DFT results

GFN1-xTB (tight binding) run on Ru3IrO8 in C2/m, +1.5% biaxial strain in the (001) plane, other dimensions held finished: energy relative to the unstrained structure = 6.122 meV per atom, avg. in-plane stress (+ = tension) = 5.596 GPa
PBE run on ceria (CeO2), +2% strain along [110], no Poisson relaxation finished: energy relative to the unstrained structure = 3.981 meV per atom, σ (uniaxial, tension positive) = 4.822 GPa
PBE run on Mg3N2O8 in P2_1/c, +1% strain applied along the [001] axis finished: energy relative to the unstrained structure = 0.267 meV per atom, σ (uniaxial, tension positive) = 1.135 GPa
Vashishta (force field) run on silica (SiO2) in P6_322, (10-10) biaxial strain, ε = +2.4% finished: energy relative to the unstrained structure = 4.209 meV per atom, avg. in-plane stress (+ = tension) = 1.793 GPa